Computed values

Task: estimate the r2SCAN+rVV10 result for R3m GeTe(11-20) on P3121 BaZnO2(10-10).
Answer: work of separation 1.19 J/m², shortest distance across 1.81 Å and interface dipole 1.83 eV

Q: What does r2SCAN+rVV10 give for Im-3m Ta(110) on Im-3m Cs(100), fit 4?
A: The work of separation is 1.08 J/m², the shortest distance across is 3.58 Å and the contact potential is 2.95 eV.

Q: What does r2SCAN+rVV10 give for orthorhombic IrGe(011) on top of hexagonal Ho(10-10)?
A: The work of separation is 4.74 J/m², the shortest distance across is 2.80 Å and the contact potential is 1.27 eV.

Q: What does r2SCAN+rVV10 give for hexagonal Tm(0001) on top of full-Heusler Co2FeSi(111)?
A: The work of separation is 4.66 J/m², the shortest distance across is 2.39 Å and the contact potential is -0.953 eV.

Task: estimate the r2SCAN+rVV10 result for rhombohedral LaCuO2(01-12) on top of tetragonal CdSnP2(100).
Answer: work of separation 0.574 J/m², shortest distance across 2.16 Å and interface dipole -0.935 eV

Q: What does r2SCAN+rVV10 give for CrSi2-type NbGe2(10-10) on top of tetragonal AgLaOS(001), lattice match 2 (remark: this method failed a lab check: work of separation)?
A: The work of separation is 1.94 J/m².

Q: What does r2SCAN+rVV10 give for Nb(110) on Nb2C(01−11) (anti-CdI2 structure)?
A: The work of separation is 4.16 J/m², the work of adhesion (at most twice the metal's surface energy) is 4.16 J/m², the contact angle is 47.4 degrees and the spacing is 2.23 Å.

Task: estimate the r2SCAN+rVV10 result for tetragonal Sn(100) on top of cubic MgPd(110), lattice match 2.
Answer: work of separation 1.71 J/m², shortest distance across 2.76 Å and contact potential -0.151 eV

Q: What does r2SCAN+rVV10 give for cubic MnSe(100) on top of tetragonal CuAlSe2(110)?
A: The work of separation is 0.621 J/m², the shortest distance across is 2.48 Å and the interface dipole is -1.06 eV.

Task: estimate the r2SCAN+rVV10 result for NaCl-type TmN(100) on top of cubic GaAs(110).
Answer: work of separation 0.593 J/m², shortest distance across 2.00 Å and interface dipole -1.36 eV

Task: estimate the r2SCAN+rVV10 result for cubic TiN(100) on top of pyrite-type PdSb2(100), lattice match 2.
Answer: work of separation 0.907 J/m², shortest distance across 2.92 Å and contact potential -1.76 eV

Q: What does r2SCAN+rVV10 give for hexagonal Ti2InN(0001) on top of body-centered cubic W(110)?
A: The work of separation is 5.34 J/m², the shortest distance across is 2.58 Å and the contact potential is -0.0537 eV.

Task: estimate the r2SCAN+rVV10 result for cubic NaBr(100) on top of tetragonal BiOF(001).
Answer: work of separation 0.345 J/m², shortest distance across 2.31 Å and interface dipole 0.288 eV

Task: estimate the r2SCAN+rVV10 result for rhombohedral Sr3P2O8(0001) on top of hexagonal ZnO(10-10).
Answer: work of separation 0.973 J/m², shortest distance across 2.06 Å and interface dipole -2.06 eV

Q: What does r2SCAN+rVV10 give for a Ru(0001) coating on HfO2(110) (polar orthorhombic hafnia structure) (remark: this method failed a lab check: a work of adhesion's change between two substrates)?
A: The work of separation is 1.99 J/m², the work of adhesion (at most twice the metal's surface energy) is 1.99 J/m² and the contact angle is 113 degrees.

Q: What does r2SCAN+rVV10 give for orthorhombic PdGe(101) on top of hexagonal SrCuAs(11-20) (remark: this method failed a lab check: work of separation)?
A: The work of separation is 1.57 J/m².